DFT results

Formula & Space group & Case & Theory & Remark & Surface energy [J/m²] \\
\hline
(110) Sc4ZrRu5 surface & P4/mmm, No. 123 & film thickness 6.8 Å & DFT-HSE06 & doubtful: it includes the strain energy of another functional's geometry & 2.30 \\
(010) Ag5Al surface & Cmmm, No. 65 & film thickness 18.1 Å & SOGGA & - & 1.22 \\
(010) Y3Sc7 surface & C2/m, No. 12 & film thickness 4.7 Å & DFT-HSE06 & doubtful: it includes the strain energy of another functional's geometry & 0.97 \\
K2Pd2CoS4 & Fmmm & (110) surface, 7.9 Å film & DFT-HSE06 & doubtful: it includes the strain energy of another functional's geometry & 0.72 \\
(010) RbCaBrI2 surface & P2_1/m, No. 11 & film thickness 4.6 Å & r2SCAN+SOC & doubtful: it includes the strain energy of another functional's geometry & 0.15 \\
(110) Ca2NbN3 surface & C2/c, No. 15 & film thickness 10.8 Å & vdW-DF3-opt2 & doubtful: it includes the strain energy of another functional's geometry & 1.39 \\
triiron aluminide (Fe3Al) & P6_3/mmc, No. 194 & (10-11)-oriented surface, film thickness 9.0 Å & DFT-HSE06 & doubtful: it includes the strain energy of another functional's geometry & 1.95 \\
(11-20) Co3NiAl3 surface & R3m, No. 160 & film thickness 5.3 Å & PET-OMat-S (machine-learned potential) & - & 1.67 \\
(11-20) Ni2SnSb surface & P-6m2, No. 187 & film thickness 9.8 Å & vdW-DF & doubtful: it includes the strain energy of another functional's geometry & 1.04 \\
(001) Pd8AuIn2 surface & C2/m, No. 12 & film thickness 12.1 Å & PET-MAD-S 1.6 (machine-learned potential) & - & 1.49 \\
(10-11) SrPtO3 surface & R-3, No. 148 & film thickness 9.2 Å & MS1 & doubtful: it includes the strain energy of another functional's geometry & 1.12 \\
(110) FeCo5 surface & P4/mmm, No. 123 & film thickness 10.4 Å & MACE-MPA-0 (machine-learned potential) & - & 2.44 \\